Computed values

1. LiLaGe2 (space group Pnma), (001) surface, 10.8 Å film: r2SCAN+SOC electronic DOS in a window of about ±0.2 eV centered on the Fermi energy 0.188 states/eV per atom
2. YWN3 (space group Cmcm), (001) surface, 6.0 Å film: r²SCAN surface formation energy 1.15 J/m2
3. TaV2Ru (space group F-43m), neutral V vacancy (next to 4 Ru and 4 V), 32-atom cell: r2SCAN+SOC electronic DOS in a window of about ±0.4 eV centered on the Fermi energy 0.895 states/eV per atom
4. TaNi6Ga (space group P4/mmm): HSE12s (remark: doubtful: the average over energy may be far from the value at the Fermi level itself, and can even change the other way) electronic DOS in a window of about ±0.4 eV centered on the Fermi energy 0.167 states/eV per atom
5. Sn<sub>4</sub>Se<sub>3</sub>SC<sub>4</sub>N<sub>4</sub>F<sub>4</sub> (space group Pm, monoclinic): optPBE-vdW E<sub>f</sub> -0.65 eV per atom
6. Mo<sub>4</sub>TaSe<sub>10</sub> (space group P1, triclinic), two-dimensional structure, layer number N = 1: r2SCAN+D3(BJ) E<sub>vac</sub> − E<sub>F</sub> 5.60 eV
7. Ni<sub>6</sub>Pd<sub>2</sub>Fe (space group C2/m, monoclinic), (0 0 1) surface plane, d<sub>slab</sub> = 10.8 Å: vdW-DF-cx E<sub>vac</sub> − E<sub>F</sub> 4.67 eV
8. Nb<sub>4</sub>B<sub>2</sub>SnAs (space group P-6m2, hexagonal): MACE-MPA-0 (machine-learned potential) V/N 15.6 Å3/atom